DFT results

Q: What does GGA-PBE give for Ga incorporated on the Cd sublattice (Ga_{Cd}) in zinc-blende CdO (1 in every 16 substituted)?
A: The computed gap between filled and empty levels is 0.000 eV.